Computed values

- GaN(0001), with three Cl for every four top Ga atoms, one impact of a neutral 15 eV Ar atom, incident along the normal, aimed at a point 0.1 Å from the highest atom, which is Cl, on a line that passes 0.13 Å from Cl 2.1 Å above the top and 0.40 Å from Ga at the top, slab at 0 K, depths below the host's highest atom, negative above it: r2SCAN molecular dynamics (remark: the total energy wasn't well conserved; one trajectory, not a mean) potential energy change at 76.6 fs 7.45 eV, potential energy change at 95.7 fs 7.63 eV, potential energy change at 115.4 fs 7.48 eV, potential energy change at 157.5 fs 7.24 eV, potential energy change at 325.3 fs 5.96 eV
- Ni₃Si in Pm3̄m, Zn impurity, chemical-potential range limited by precipitation of the pure elements or by vacancies forming spontaneously, without other compounds as competing phases: PBEsol on r2SCAN geometries (remark: not checked against measurements) activation energy for interstitial diffusion at equilibrium under Ni-rich conditions, referenced to the most stable site 5.14 eV, activation energy for interstitial diffusion at equilibrium under Si-rich conditions, referenced to the most stable site 4.92 eV
- hydroxylated α-Al2O3(0001), with 15.3 bridging OH per nm², reaction O-AlBr2* + H2O → O-AlBr(OH)* + HBr (co-reactant's ligand exchange; following O-H* + AlBr3 → O-AlBr2* + HBr; the grafted Al is bonded to one O and two OH of the surface), 1.37 nm² cell: rev-vdW-DF2//r2SCAN+rVV10 (remark: r2SCAN+rVV10 missed its lab check on barriers; a lower path may exist; the saddle may be that of another motion) energy barrier measured from the adsorbed state 0.49 eV, TS energy vs. separated reactants -0.20 eV, reverse barrier (from the adsorbed state) 0.28 eV
- oxygen interstitial (O_i) in the vicinity of the monolayer MoS₂/a-HfO₂ interface, 0.1 Å into the monolayer MoS2 from interface 2, bonded to 3 Hf at charge +2, bonded to 3 Hf at charge -2, Fermi level at the VBM of monolayer MoS2, against O2 molecules: r2SCAN+rVV10 (remark: one site in one model; the defect moves or rebonds away from this site; its depth differs with its charge; not checked against measurements) formation energy, charge state -2 2.06 eV
- 2H-AlN, Nᵢ-Zr(Al) pair, charge -1, spin 1/2, about C1 symmetry, nucleus: Al with 4 N at 1.78 to 1.92 Å, 1.78 Å from the atom with the most spin: hybrid DFT (HSE06) (remark: this charge is never the stable one; the isotropic part lacks core polarization) smallest-magnitude principal component of A(²⁷Al) -8.72 MHz, intermediate-magnitude principal value of the ²⁷Al hyperfine tensor -11.5 MHz, ²⁷Al principal hyperfine constant A_ii (largest in magnitude) -13.1 MHz
- Cu in Fm3̄m, Mn_Cu–Si_Cu defect pair, 108-site supercell, pair separation 4.40 Å, lattice-site separation 4.37 Å, 2 common host neighbors: DFT (r2SCAN) minimum Si-Cu distance 2.51 angstrom, distance of the silicon atom from its nominal lattice position 0.02 angstrom
- adsorbed Cl atom on the Si-terminated NbSi₂(101̄2) surface precovered with 16.3 F atoms/nm², surface cell area 1.53 nm²: r2SCAN+rVV10//rev-vdW-DF2 (remark: the same calculation in rev-vdW-DF2 missed its lab check on clean surfaces; the surface itself rearranges; the layer has a lower arrangement that the search missed; may include a further rebuilding of the surface) chemisorption or physisorption energy (negative if bound) -2.73 eV
- amorphous InGaZnO4 of low density (5.24 g/cm³), Ga atom (bonded to 4 O; 3.77 Å from the defect) at an O vacancy with one H 2.1 Å away (charge -1; as H on metal; the missing O was bonded to 2 Ga and 1 Zn; the metals nearest to the vacant site are Ga at 1.4 Å, Ga at 1.4 Å, Zn at 1.9 Å, Ga at 3.8 Å and In at 3.8 Å): DFT (r2SCAN) (remark: not checked against measurements; a learned potential made the glass; metals trap two of the electrons, and in HSE06 such forms are almost never as stable as charge +1; without the cell's charged background, about 0.2 eV higher per unit of positive charge; with the core hole its sign may differ) Ga 1s BE shift (initial state only) vs. mean Ga BE of the defect-free film -0.19 eV, initial-state Ga 1s core-level binding energy shift relative to the same atom in the defect-free structure -0.12 eV
- adsorbate-free Ru(0001), Si atom (bonded to 3 O and C) of intact adsorbed (3-aminopropyl)triethoxysilane, at a coverage of 0.63/nm²: PBEsol ΔSCF on r2SCAN+rVV10 geometries (remark: not checked against measurements) core-level Si 2p3/2 binding-energy shift (relative to Si bonded to 3 O and C in gaseous APTES, after adding the adsorbate-free surface's work function) 0.88 eV
- hydroxylated monoclinic HfO2(-111), with 2.3 terminal OH and 2.3 bridging OH per nm², band of the C-H stretch of CH3 bonded to C (the lower in wavenumber of 2 such; one mode per cell) at the reacting site after the step O-H* + AlEt3 → O-AlEt2* + C2H6, 1.3 nm² cell: rev-vdW-DF2 (remark: not checked against measurements; the product may have lower forms) IR band intensity per simulation cell (electric field along the surface normal) 36 km/mol
- substrate-free ZrO₂ film 6 cation layers thick, cut parallel to the (001) plane of the monoclinic P21/c crystal, 2x1 cell, bare film, Sm-doped at 2 Zr sites with 1 O vacancy, cell area 54 Å², dopants in the 2nd cation layer: r2SCAN+rVV10 (remark: not checked against measurements; includes a lasting rearrangement of the host) average bond-vector distortion on doping, cation layer 1 counted from the dopant side 0.74 angstrom, average bond-vector distortion on doping, cation layer 2 counted from the dopant side 0.46 angstrom, average bond-vector distortion on doping, cation layer 3 counted from the dopant side 0.09 angstrom, average bond-vector distortion on doping, cation layer 4 counted from the dopant side 0.03 angstrom, average bond-vector distortion on doping, cation layer 5 counted from the dopant side 0.01 angstrom, average bond-vector distortion on doping, cation layer 6 counted from the dopant side 0.01 angstrom
- AuCu₃ in Pm3̄m, (111) cleavage, AuCu₃-type structure, d = 2.16 Å at the cleavage plane, both halves Cu+Au-terminated: DFT (r2SCAN) normal traction T_n at rigid opening δ = 0.15 Å 12.3 GPa, normal traction T_n at rigid opening δ = 0.3 Å 17.8 GPa, normal traction T_n at rigid opening δ = 0.45 Å 19.1 GPa, normal traction T_n at rigid opening δ = 0.49 Å 19.2 GPa, normal traction T_n at rigid opening δ = 0.6 Å 18.8 GPa, normal traction T_n at rigid opening δ = 0.8 Å 16.3 GPa
- bare GaAs(110), band of the rock of CH3 bonded to Si (mixed with the antisymmetric Si-C stretch of CH3 bonded to Si; the 3rd highest in wavenumber of 3 such; 3 modes per cell) at the reacting site after the step SiMe3(NMe2) → SiMe3* + NMe2*, cell area 1.4 nm²: DFT (PBEsol) (remark: not checked against measurements; the product may have lower forms) IR band intensity per simulation cell (electric field along the surface normal) 0.2 km/mol
- BaF2(111), reaction Ba* + F* + H(Me2amd)(g) → Ba(Me2amd)* + HF(g) (Me2amd = N,N'-dimethylacetamidinate) at a top Ba atom (originally bonded to 7 F), 1.48 nm² cell: HSE06-D3(BJ)//r2SCAN+rVV10 (remark: not checked against measurements) ΔE_uptake of the ligand 1.15 eV
- the gas-phase ligand exchange SiH2I2 + Ga(CH3)3 → SiHI2CH3 + GaH(CH3)2: PW6B95-D3(BJ)//ωB97X-D3(BJ) (remark: not checked against measurements) enthalpic barrier at 298 K from infinitely separated reactants along the singlet reaction path 74.1 kJ mol⁻¹
- 3C-SiC (F-43m) containing 3.0×10²¹ cm⁻³ of substitutional Tl_C (6.25% of the C sublattice), non-SOC calculation, ordered array of neutral impurities, host at its undoped r2SCAN lattice constants: DFT (r2SCAN) (remark: not checked against measurements; the valence band edge is ill-defined) theoretical first moment of the minority-spin Tl p-derived in-gap band, measured from the VBM 1.51 eV, theoretical onset of the minority-spin Tl p-derived gap state above the VBM 0.99 eV, theoretical E_top(Tl p, minority spin, in gap) − E_VBM 1.99 eV, minority-spin in-gap Tl p level occupation 78 %, Tl-projected weight of the minority-spin Tl p level within the bandgap 30 %
- hydroxylated anatase TiO2(001), with 4.7 terminal OH per nm², reaction O-H* + Si2Cl6 → O-Si(SiCl3)Cl2* + HCl (first ligand exchange; SiCl3 = trichlorosilyl), 1.28 nm² cell: RPBE//r2SCAN+rVV10 (remark: r2SCAN+rVV10 missed its lab check on barriers; other bonds change too; the saddle may be that of another motion) activation energy (largest minimum-to-saddle rise) 0.71 eV, TS energy vs. separated reactants 1.19 eV, reverse barrier (largest rise from a minimum to a saddle) 0.29 eV
- F-terminated Ge(100)-(2×1) (one F per dimer atom), etch step (*Ge)2(*GeF)GeF + NH3(g) → (*Ge)2(*GeF)Ge(NH2) + HF(g) (NH3 replacing F), 1.28 nm² surface cell: rev-vdW-DF2//r2SCAN+rVV10 (remark: r2SCAN+rVV10 missed its lab check on barriers; a lower path may exist) activation energy E_a with respect to the adsorbed reactant state 0.49 eV, E_TS (relative to separated reactants) -0.45 eV, activation barrier in the backward direction from an intermediate 0.17 eV, max(E_later − E_earlier) over all pairs of states on the reaction pathway, desorption included 1.14 eV
- amorphous Ga-Zn-O with Ga:Zn = 1:2, O atom (neighbours Zn at 1.87 Å (which has 4 O), Zn at 1.88 Å (4 O), Zn at 1.93 Å (4 O); 2.84 Å from the defect) at an O vacancy with one H 3.9 Å away (charge -1; as H on metal; the missing O was bonded to 4 Zn; the metals nearest to the vacant site are Zn at 1.6 Å, Zn at 1.8 Å, Zn at 1.9 Å, Zn at 2.1 Å and Zn at 2.9 Å): LAK ΔSCF on r2SCAN geometries (remark: not checked against measurements; a learned potential made the glass; it may ionize in a larger cell; metals trap two of the electrons, and in HSE06 such forms are almost never as stable as charge +1; without the cell's charged background, about 0.2 eV higher per unit of positive charge) ΔE_B(O 1s) with respect to the pristine-film O average -0.82 eV
- dissociation of adsorbed Si₃H₈ into adsorbed SiH₃SiH₂ and SiH₃ on the Si-terminated (112) surface of tetragonal WSi₂ carrying 9.6 CO per nm², surface cell area 1.24 nm²: r2SCAN+rVV10//rev-vdW-DF2 (remark: the same calculation in rev-vdW-DF2 missed its lab check on clean surfaces' barriers; the layer has a lower arrangement that the search missed; the surface itself rearranges; counts from the reactant's rearranged layer; the search may have missed a lower arrangement of the layer; may include a further rebuilding of the surface; the layer is metastable; a lower path may have been missed; no saddle, and the path may rise further) peak energy of the proposed reaction pathway with respect to the gaseous reactant 2.51 eV
- a 5-atom Al cluster on TiN(111), with a full layer of F in the places of the next N: r2SCAN+rVV10 (remark: an idealized termination; this method missed its lab check; reactions weren't searched for, so a lower one may exist) energy of the configuration with broken surface bonds relative to the lowest-energy intact one -4.76 eV
- Ta in Im-3m, Au on Ta's site at the 1/2⟨111⟩ 71° mixed dislocation, Burgers vector 1/2⟨111⟩, line along ⟨111⟩, glide plane (110), one defect per 8.5 Å of line: r2SCAN on PBEsol geometries (remark: this method missed its lab check) E_b to the dislocation, positive if attractive 0.20 eV
- cubic BAs, S(As) center, electrically neutral, paramagnetic with 1 unpaired e⁻: hybrid DFT (HSE06) (remark: from a small supercell, whose images affect the defect strongly; the force constants are rough) S–B stretching force constant for the 3 nearest B neighbors 6.6 eV/Å², S–B stretching force constant for the 4th nearest B atom 0.3 eV/Å²
- amorphous In-Ga-O with In:Ga = 3:1, O atom (bonded to 2 In and 1 Ga at 1.81 to 2.18 Å), quenched structure 8, no defects: HSE06 on r2SCAN geometries (remark: such values missed their lab check; a learned potential made the glass) nuclear quadrupole coupling constant C_Q of ¹⁷O 3.15 MHz
- the reaction cyclo[CCCCHCH]* → CCHCHCC* on Al-terminated D023-ZrAl3(110): rev-vdW-DF2 (remark: this method missed its lab check) forward activation barrier from the adsorbed reactant 0.92 eV
- adlayer of Cp on Ir(100), surface cell area 1.19 nm²: RPBE//rev-vdW-DF2 (remark: not checked against measurements) adsorbate formation energy averaged over the layer, 0.8 nm⁻², with chemical potentials set by CH₄(g) and H₂(g) 4.80 eV, adsorbate formation energy averaged over the layer, 1.7 nm⁻², with chemical potentials set by CH₄(g) and H₂(g) 4.89 eV, adsorbate formation energy averaged over the layer, 2.5 nm⁻², with chemical potentials set by CH₄(g) and H₂(g) 5.12 eV, adsorbate formation energy averaged over the layer, 3.4 nm⁻², with chemical potentials set by CH₄(g) and H₂(g) 5.25 eV
- Ti-doped polar orthorhombic HfO₂ (Pca2₁) with Ti on 6.25% of cation sites, ε = 0% (biaxial), (001) film, Hf₃₀Ti₂O₆₄ SQS supercell, uniform P reversal, spacer and polar layers trading places: HSE06 on r2SCAN+rVV10 geometries (remark: not checked against measurements; may be too low, as this method's own top may lie elsewhere) transition-state energy for polarization switching, relative to the initial polar state 32.5 meV per formula unit
- rutile SnO₂ in P4₂/mnm, Hg(Sn) center, spin state with total moment 1 μB for defect charge +1 and 2 μB for defect charge 0: DD-r2SCAN (remark: such barriers missed their lab check, and real ones can be far lower) classical electron capture barrier at charge +1 from the configuration coordinate diagram 0.83 eV, Marcus barrier height for electron trapping at the defect with charge +1 1.22 eV, Marcus hole-capture barrier, q = 0 0.00 eV
- monoclinic ZrO₂, V(O)-Mg(Zr) pair, q = +1, S = 1/2, 3-fold coordinated O site with a mean Zr–O distance of 2.09 Å, approximate C1 symmetry: r2SCAN on HSE06 geometries (remark: this charge is never the stable one) spin population summed over all Mg atoms 0.00 electrons, spin population summed over all O atoms 1.03 electrons, spin population summed over all Zr atoms -0.03 electrons
- ZrHfO₄ in Pc, Al(Hf)-Al(Hf) pair, ferroelectric orthorhombic phase with alternating (001) planes of Hf and Zr, q = -1, S = 1/2, near-C1 symmetry: r2SCAN on HSE06 geometries (remark: this charge is never the stable one) spin population summed over all Al atoms -0.01 electrons, spin population summed over all Hf atoms 0.00 electrons, spin population summed over all O atoms 1.02 electrons, spin population summed over all Zr atoms -0.01 electrons
- bare Cu2O(111), surface O atom (bonded to 3 Cu, and to Si of the adsorbate; 0.3 Å above the adsorbate-free surface's top heavy atom) beside reacted Si2Cl6 (split into Cl4Si2 (on Cu and O) and 2 × Cl (on Cu)), coverage 0.81 per nm²: r2SCAN+rVV10 (remark: another termination may be more stable; the surface is metastable, as it has a lower form; other products may be lower) shortest O–Cu bond length 1.96 angstrom, distance from O to its farthest bonded Cu neighbor 2.11 angstrom, bond length between surface O and adsorbate Si 1.61 angstrom
- sublimation 1/2 Os2(C5H4Me)2(CO)4(s) → OsC8H7O2(g), hypothetical molecular crystal isostructural with its ruthenium counterpart, space group P21/c, 2 formula units per primitive cell: r2SCAN-D4//rev-vdW-DF2 (remark: the same calculation in rev-vdW-DF2 missed its lab check on differences between like compounds) static sublimation energy without vibrational contributions 195.6 kJ mol⁻¹, Δ_subH at 298 K 190.3 kJ mol⁻¹